Compound	Symmetry	Theory	Result
La2RuIr3Sb4	#115	r2SCAN	ΔH_f -0.75 eV atom⁻¹
Bi2TiO5	#36	HSE06	theoretical minimum direct energy gap 3.89 eV; theoretical band-gap energy (incl. SOC) 3.61 eV; theoretical direct band gap with SOC 3.63 eV
La2NiZnC	#123	r2SCAN	La 5d orbital occupancy per atom 2.3; band center ε_5d − E_F of occupied La states -2.03 eV; La 4f orbital occupancy per atom 0.2; band center ε_4f − E_F of occupied La states -1.60 eV; Ni 3d orbital occupancy per atom 8.6; band center ε_3d − E_F of occupied Ni states -2.46 eV
La4Pt3Si	Pmm2	r2SCAN	distance between the nearest platinum and silicon atoms 2.74 Å; minimum Pt–Pt interatomic distance 3.01 Å; distance between the nearest lanthanum and platinum atoms 3.05 Å
Y2ReO5	#87	r2SCAN	net spin moment 0.00 μB/atom
Y4RuCu2In	#166	r2SCAN	ω_p 3.76 eV; rms Fermi velocity ⟨v_F²⟩^(1/2) 4.99 ×10⁵ m/s; product of electrical resistivity ρ and carrier mean free path λ 18.0 ×10⁻¹⁶ Ω m²; minimum unscreened plasma frequency 3.06 eV; maximum Drude plasma frequency 4.07 eV; electrical resistivity times electron mean free path (ρ·λ) for transport along the best axis 15.5 ×10⁻¹⁶ Ω m²
La12Fe6In	#204	r2SCAN	volume 28.9 Å³ per atom
Y2SbO2	#139	r2SCAN	reflectivity at 450 nm 14 %; reflectivity at 550 nm 37 %; reflectivity at 633 nm 64 %; reflectivity at 650 nm 65 %
Sr2Ag3Zn2	#12	r2SCAN	Fermi-level density of states 0.48 per eV per atom
ScHf2Ir4Zn	#166	r2SCAN	scandium 3d density of states at the Fermi energy per eV per scandium atom 0.15; hafnium 5d density of states at the Fermi energy per eV per hafnium atom 0.24; iridium 5d density of states at the Fermi energy per eV per iridium atom 0.54; zinc 3d density of states at the Fermi energy per eV per zinc atom 0.003
KPa(PO4)2	P-3	r2SCAN	avg. Bader vol. (K) 22.7 Å³; avg. Bader vol. (Pa) 15.8 Å³; avg. Bader vol. (P) 3.0 Å³; avg. Bader vol. (O) 18.2 Å³
BaAgRhCl6	#149	r²SCAN+rVV10	ΔE(VB1–VB2) 0.01 eV